Computed values

formula	symmetry	method	result
Cs3KAg2H6	P-3m1	r2SCAN+rVV10	electron DOS effective mass 2.2 m_e; effective density of states at the conduction band edge at room temperature 8.3e+19 cm^-3; energy of the next conduction band above the lowest one 0.47 eV; hole eff. mass 1.0 m_e; m*_DOS,h 1.5 m_e; N_V (300 K) 4.8e+19 cm^-3
anti-cotunnite magnesium stannide	-	r²SCAN	electronic DOS at the Fermi energy 0.21 per eV per atom